{"compound": "C13H14ClN5", "space_group": "P-1", "method": "r²SCAN+rVV10", "mean atoms-in-molecules (AIM) charge on C [e]": 0.36, "mean atoms-in-molecules (AIM) charge on H [e]": 0.06, "mean atoms-in-molecules (AIM) charge on N [e]": -1.04, "mean atoms-in-molecules (AIM) charge on Cl [e]": -0.25}
{"compound": "LaNi2Ag3", "space_group": "P6/mmm", "method": "DFT (r2SCAN)", "imaginary part of the dielectric constant due to interband transitions at 3 eV": 9.6, "imaginary part of the dielectric constant due to interband transitions at 5 eV": 4.6}
{"compound": "Ba3V2O7", "space_group": "I4/mmm", "method": "r²SCAN+U", "in-plane (ab) hole effective mass [m_e]": 2.0}
{"compound": "Sc5Sb4Se", "space_group": "Immm", "method": "DFT (r2SCAN)", "unscreened Drude plasma energy [eV]": 3.05, "lowest principal unscreened plasma frequency [eV]": 2.78, "first (lowest) plasmon energy [eV]": 16.12, "solar absorptance of an opaque sample [%]": 58, "light transmittance τv of a 10 nm layer [%]": 31, "spectral width of the hyperbolic regime [eV]": 0.00}
{"compound": "HgGa4P4Se", "space_group": "R3m", "method": "DFT (r2SCAN)", "electron effective mass in the ab plane [m_e]": 0.13, "me*[001] [m_e]": 0.10}
{"compound": "BiMnSe2Br", "space_group": "Pnma", "method": "r²SCAN+rVV10", "mean atoms-in-molecules (AIM) charge on Bi [e]": 1.16, "mean atoms-in-molecules (AIM) charge on Mn [e]": 1.23, "mean atoms-in-molecules (AIM) charge on Se [e]": -0.85, "mean atoms-in-molecules (AIM) charge on Br [e]": -0.69}
{"compound": "BiAs3Se6", "space_group": "P21/m", "method": "r²SCAN+rVV10 shifted to the HSE06 gap", "n∞": 4.01, "electronic dielectric constant": 16.1, "index of refraction at 589 nm": 5.05, "optical birefringence (λ → ∞)": 0.718, "589 nm birefringence": 1.504, "optical absorption edge at 1 μm⁻¹ (direct transitions only) [eV]": 1.23}
{"compound": "Ca2Pd6GeB", "space_group": "R-3m", "method": "DFT (r2SCAN)", "compression modulus [GPa]": 116}